Q: What does r²SCAN+rVV10 give for an isolated Cu adatom on clean β-Si3N4(0001) (remark: this method missed its lab check on metal adatoms; the surface is metastable, as it has a lower form)?
A: The Eb of the adatom relative to the free atom (negative = bound) is -3.677 eV.

Task: estimate the rev-vdW-DF2//r²SCAN+rVV10 result for an inhibitor layer of 1,2,4-triazole (bound by triazole → C2H3N3*) on clean (110) surface of tungsten (simulation cell cross-section 1.48 nm²) (remark: r2SCAN+rVV10 missed its lab check on layers' densities and losses; sensitive to the site).
Answer: reaction energy per newly adsorbed molecule as the surface density rises from 0 to 0.7 molecules/nm² -5.03 eV, reaction energy per newly adsorbed molecule as the surface density rises from 0.7 to 1.3 molecules/nm² -4.62 eV, reaction energy per newly adsorbed molecule as the surface density rises from 1.3 to 2 molecules/nm² -4.39 eV, reaction energy per newly adsorbed molecule as the surface density rises from 2 to 2.7 molecules/nm² -4.04 eV and reaction energy per newly adsorbed molecule as the surface density rises from 2.7 to 3.4 molecules/nm² -2.77 eV